Computed values

When the (112) surface of Ni6SiAs [P4/mmm] (slab: large) is calculated with BEEF-vdW, on RPBE's structures, the adsorption energy of H by BEEF-vdW is -0.645 eV.

When CuCd<sub>2</sub>GaS<sub>4</sub> [Cm, monoclinic] is calculated with r2SCAN, the density is 4.62 g/cm³, the energy above competing phases is 74 meV/atom and the cohesive energy is 3.27 eV/atom.

When Cs2Te2 [Pbam] is calculated with r²SCAN+rVV10, the bulk modulus is 16 GPa.

When Ba8Sr2Au3RhO16 [Pmm2] is calculated with r2SCAN (remark: the magnetic order is undecided), the magnetic moment is 0.1 μB per atom.

When CrSnS<sub>3</sub> [R-3, rhombohedral] is calculated with HSE06, the theoretical least direct gap is 1.25 eV.

We ran r²SCAN+rVV10 on the (0001) HgSb<sub>2</sub> surface [P-3m1, trigonal] and found that its work function is 4.2 eV.

When ZrAu [P4/mmm, tetragonal] is calculated with r2SCAN, the formation energy is -0.5 eV per atom.

When Sc5Te4 [I4/m] is calculated with PBEsol, the density is 5.20 g/cm³, the energy above competing phases is 75 meV/atom and the states at Fermi level is 1.09 per eV per atom.

When Tl<sub>2</sub>CdGeTe<sub>4</sub> [I-42m, tetragonal] is calculated with r2SCAN, the formation energy is -0.3 eV per atom.

When the (11-21) Au<sub>6</sub>Hg<sub>5</sub> surface [P6<sub>3</sub>/mcm, hexagonal] is calculated with r2SCAN, the work function is 4.5 eV.

We ran r2SCAN on Hf<sub>5</sub>TaN<sub>6</sub> [C2/m, monoclinic] and found that its shear modulus is 152 GPa and its Young's modulus is 388 GPa.

When LaRhS<sub>3</sub> [Pnma, orthorhombic] is calculated with r²SCAN+rVV10, the formation energy is -1.6 eV per atom.

We ran RPBE on the (010) NiVTe<sub>2</sub> surface [Pmna, orthorhombic] and found that its adsorption energy of H by RPBE is 0.41 eV, its adsorption energy of N by RPBE is 1.18 eV and its adsorption energy of H less that of N by RPBE is -0.77 eV.

We ran PBEsol on Sc6Ru7Al16 [Fm-3m] and found that its shear modulus is 73 GPa and its Young's modulus is 187 GPa.

When the (110) surface of Nd2Zr2O7 [Fd-3m] is calculated with r2SCAN, the surface energy is 1.4 J/m².

We ran r2SCAN on Heusler Co<sub>2</sub>ZrSn and found that its mean surface energy of the equilibrium shape is 2.033 J/m², its share of the equilibrium shape on its main form of face is 57 %, its flatness of the equilibrium shape is 1, its elongation of the equilibrium shape is 1, its sphericity of the equilibrium shape is 0.96 and its formation energy of a 5 nm particle is -0.152 eV per atom.